Task: estimate the GW (G₀W₀@PBEsol) result for S (space group P21/c) (+2% biaxial strain in the (010) plane).
Answer: calculated smallest direct gap 3.591 eV

Task: estimate the r²SCAN+D3(BJ) result for C17H15NO4 (space group P1, No. 1) (at 6 GPa) (remark: doubtful: the cell isn't fully relaxed).
Answer: calculated smallest direct gap 2.311 eV

Q: What does B3PW91 give for Lu2Si2Se7 (space group C2/m)?
A: The calculated smallest direct gap is 2.342 eV.

Task: estimate the rev-vdW-DF2 result for C2H6Cd (space group P21/c).
Answer: calculated smallest direct gap 3.755 eV

Task: estimate the TASK result for CO2-III (space group Cmce) (at 4 GPa).
Answer: calculated smallest direct gap 9.074 eV

Task: estimate the PBE0 result for MgHgBeS3 (space group P3m1, No. 156).
Answer: calculated smallest direct gap 2.935 eV

Task: estimate the vdW-DF result for HfGeSi2O8 (space group P3, No. 143).
Answer: calculated smallest direct gap 4.747 eV

Task: estimate the r²SCAN+D3(BJ) result for C7H5F2NO (space group P21) (at 4 GPa).
Answer: calculated smallest direct gap 3.842 eV